rutile SnO2 [P42/mnm], at 12 GPa / revPBE+D3 / calculated min. direct gap 0.906 eV [measured: SnO2 (P42/mnm) at ambient pressure: band gap 3.6 eV (bulk)]